Calculations on O<sub>As</sub>–As<sub>Ga</sub> in ZB gallium(III) arsenide (charge -1, Cs symmetry, local vibrational mode: the highest of 2, an asymmetric Ga-O-Ga stretch) with DFT (r2SCAN) (remark: may depend on the cell's size and k-points) yield a fraction of the mode's kinetic energy localized on the defect's O atom of 0.90, a greater of the fractional contributions to the mode kinetic energy from the 2 Ga neighbours 1.87 Å away from the O of the defect of 0.05, a lower of the kinetic energy distribution (KED) fractions for the 2 gallium atoms 1.87 Å from the defect's oxygen of 0.05 and a vibration angle of the defect's O atom from a ⟨110⟩ direction of 0 °.

Calculations on H<sub>i</sub> in tungstenite (tungsten disulphide) [P6<sub>3</sub>/mmc] (2H polytype, at the measured lattice, charge -1, Cs symmetry, local vibrational mode: the 3rd highest of 4, a bend or wag of H across its bond to S) with DFT (r2SCAN) yield a fraction of the mode's kinetic energy localized on the defect's H atom of 0.97, a fractional contribution to the kinetic energy of the mode from one sulfur atom located 1.48 Å from the defect hydrogen of 0.02 and a vibration angle of the defect's H atom with respect to the c-axis of 87 °.

With DFT (r2SCAN), we obtain for C on N's site next to C on Si's site in beta-Si3N4 [P63/m] (charge -1, Cs symmetry, local vibrational mode: the only one found about its light atoms, shared by the defect's C and C) (remark: further local modes may be missing) a fraction of the mode's kinetic energy on one of the two C atoms of the defect of 0.49, a proportion of the vibrational mode's kinetic energy carried by the other atom of the defect's C pair of 0.47 and a vibration angle from the c-axis for one of the two defect C atoms of 90 °.

With DFT (r2SCAN), we obtain for O<sub>i</sub>–Si<sub>Hf</sub> in HfZrO<sub>4</sub> (HZO) [Pc] (polar orthorhombic phase, Hf and Zr in alternate (001) planes, charge 0, C1 symmetry, local vibrational mode: the only one, mainly a stretch of O-O) (remark: the structure may be metastable in r2SCAN) a fraction of the mode's kinetic energy localized on the defect's O atom of 0.53 and a fraction of the mode's kinetic energy on one O atom 1.43 Å from the defect O atom of 0.45.